First-principles data

crystal, case, theory, energy of substitution [eV]
χ-WCo3, "point defect Sb_Co, 1 of 18 replaced", PBEsol, 1.9